First-principles data

acetic acid adsorbed on bare amorphous HfO2, not dissociated, surface concentration 0.84E14 cm-2 / r2SCAN+rVV10 (remark: one small patch, and a learned potential made the glass; at best metastable, as a reacted form is lower in r2SCAN+rVV10) / shortest bond length between an O atom of the adsorbate and an Hf atom of the surface: 2.18 Å / minimum H···O distance of the O–H···O hydrogen bonds donated by the adsorbate: 1.54 Å / largest Δd(O-H) on adsorption: 0.063 Å / largest Δd(C-O) on adsorption: -0.046 Å / largest Δr(C–C) upon adsorption: -0.017 Å